Calculated properties

With SevenNet-l3i5 (machine-learned potential), we obtain for MgSc2GeO6 (space group P-3m1) (+1.6% equibiaxial strain in (0001)) an E_strain of 4.240 meV/atom and an average in-plane stress (tensile positive) of 3.307 GPa.